First-principles data

With derived from G0W0@HSE06, we obtain for barium hexachloroplatinate (R-3) a widening of HSE06's gap by G0W0 of 1.25 eV.

With DFT (PBE), we obtain for cubic Laves phase Mg2Gd a density of 4.29 g/cm³, an energy above competing phases of 1 meV/atom, a cohesive energy of 2.32 eV/atom and a states at Fermi level of 1.32 per eV per atom.

With r²SCAN+U, with Sm³⁺ and U = 5 eV, we obtain for PbSm3C (Pm-3m) (U: 5, valence: 3) a position of the highest filled 4f level by r2SCAN+U of -5.5 eV and a position of the lowest empty 4f level by r2SCAN+U of 0.2 eV.

With r²SCAN+U, we obtain for potassium hexafluorocobaltate(III) (P21/c) (remark: the magnetic order is undecided) a net moment of 0.00 μB/atom.

Calculations on Cs2GeSi (C2) with DFT (r2SCAN) yield a net moment of 0.00 μB/atom.

With DFT (r2SCAN), we obtain for CaBaLi (P63/mmc) a volume of 43.7 Å³/atom.

With DFT (r2SCAN), we obtain for BaSrSbI (R3m) a density of 4.54 g/cm³ and a cohesive energy of 3.54 eV/atom.

Calculations on BaMnO2 (P41212) with DFT (r2SCAN) yield a density of 5.55 g/cm³, an energy above competing phases of 123 meV/atom and a cohesive energy of 5.04 eV/atom.

Calculations on zinc-blende BeSe (F-43m) with hybrid DFT (HSE06) yield a calculated band gap of 3.48 eV. When it is measured, the band gap is 4.3 eV (adamantine, 300 K).

With DFT (PBEsol), we obtain for KSiBO4 (P31c) an energy of formation of -2.58 eV/atom.

Calculations on MgPtS2 (C2/m) with r²SCAN+rVV10 yield a volume of 18.3 Å³/atom.

With DFT (r2SCAN), we obtain for Re2Gd2Ge2C (C2/m) a volume of 17.9 Å³/atom.